{"formula": "CaCo2Ge2", "sg": "I4/mmm", "case": "(001) surface, ending in Ge over 2 Co and, on the other side, ending in Ca over Ge", "xc": "r²SCAN", "mean surface energy [J/m²]": 1.22, "mean tensile surface stress averaged over directions [N/m]": 0.4}
{"formula": "L21 AlNbRu2", "case": "(111) slab, top layer a half layer of Ru, then Al", "xc": "r²SCAN", "work function [eV]": 4.58}